{"formula": "the gas-phase dissociative ionization e⁻ + C2N2 → CN⁺ + CN + 2 e⁻", "case": "parent molecule: cyanogen", "xc": "PBE0-D3(BJ)//ωB97X-D3(BJ)", "thermochemical threshold at 0 K [eV]": 20.15}